{"formula": "gamma-Nb4N3", "sg": "I4/mmm", "xc": "r2SCAN meta-GGA", "crystal density [g cm⁻³]": 8.25, "energy relative to competing phases [meV per atom]": 80, "atomization energy per atom [eV atom⁻¹]": 6.86, "density of states at the Fermi energy [per eV per atom]": 0.35, "experiment": "NbN0.75 (alloy, tetragonal, I4/mmm): density 8.32 g/cm³ (300 K, 42.9 at.% N)"}